First-principles data

copper(311) surface, 10.8 Å thick by PBEsol -> DOS within ~0.2 eV of EF 0.293 states/eV per atom
intermetallic TiNbRu₂(110) surface in P4/mmm, 6.5 Å thick by LDA -> DOS within ~0.2 eV of EF 0.781 states/eV per atom
intermetallic BaAl₄(100) surface in I4/mmm, 9.2 Å thick by PBEsol (remark: doubtful) -> DOS within ~0.2 eV of EF 0.476 states/eV per atom
intermetallic PdCd₃ in Pm-3m by PBE (remark: doubtful) -> DOS within ~0.2 eV of EF 0.309 states/eV per atom